FeZrP (#62) by r2SCAN meta-GGA -> main component V_zz of the EFG tensor at Zr -1.83 ×10²¹ V/m², Zr quadrupolar asymmetry parameter η_Q 0.33, absolute value of eQV_zz/h at the zirconium nucleus 7.80 MHz, highest ν_NQR(Zr) 2.29 MHz, main component V_zz of the EFG tensor at Fe -0.57 ×10²¹ V/m², Fe quadrupolar asymmetry parameter η_Q 0.78